DFT results

According to r²SCAN+SOC, Au₂CuZn₄ [R-3m] has a density of states within about 0.2 eV of the Fermi energy of 0.260 states/eV per atom.

According to HSE06, the (11-20) surface plane of MoPd₃ [R-3m] (8.2 Å slab) has a density of states within about 0.2 eV of the Fermi energy of 0.630 states/eV per atom.

At the PBEsol level, RhNiCu₄ [P4/mmm] shows a density of states within about 0.2 eV of the Fermi energy of 0.843 states/eV per atom, a modulus of rigidity (Hill average) of 66.07 GPa, a Young's modulus (Voigt–Reuss–Hill average) of 177.9 GPa, an elastic modulus C11 of 277.9 GPa, an elastic modulus C12 of 137.4 GPa and an elastic modulus C13 of 173.8 GPa.

At the HISS level, a (100) film of Co₃PtPd₂ (around 11 Å in thickness, indices relative to the ordered structure's axes, outermost Pd exchanged for Ni) shows a density of states within about 0.2 eV of the Fermi energy of 0.225 states/eV per atom, a spin polarisation in the vicinity of the Fermi level of -7.47 % and a max. atomic spin moment ms of 2.412 μ_B.

At the LDA level, the (100) surface plane of Ta₄Mo₃ [C2/m] (15.2 Å slab) shows a density of states within about 0.2 eV of the Fermi energy of 0.803 states/eV per atom.

According to r²SCAN+D3(BJ), ordered TiS₀.₅Te₁.₅ [Pm] has a density of states within about 0.2 eV of the Fermi energy of 0.326 states/eV per atom.

According to LDA, a (11-20) film of Y₂PtTe (thickness: approx. 10 Å, indexing: ordered cell) has a density of states within about 0.2 eV of the Fermi energy of 0.550 states/eV per atom.

At the LDA level, Ta₅Cr [C2/m] shows a density of states within about 0.2 eV of the Fermi energy of 1.239 states/eV per atom.

According to MS-B86bl, the (11-20) surface plane of TiAuAl [P-6m2] (6.5 Å slab) has a density of states within about 0.2 eV of the Fermi energy of 1.063 states/eV per atom.

At the PBEsol+SOC level, UAg₂Tl₂Se₄ [C2/m] shows a density of states within about 0.2 eV of the Fermi energy of 0.712 states/eV per atom, a max. atomic spin moment ms of 1.623 μ_B and a max. abs. orbital moment on a single atom of 2.464 μ_B.

According to r2SCAN, a (110) film of HfPtNiIn (approximately 9 Å thick, with Cd on the outermost In sites) has a density of states within about 0.2 eV of the Fermi energy of 0.507 states/eV per atom.

According to PBEsol, the (10-10) surface plane of Ru₂RhAl₃ [P-3m1] (7.3 Å slab) has a density of states within about 0.2 eV of the Fermi energy of 0.725 states/eV per atom.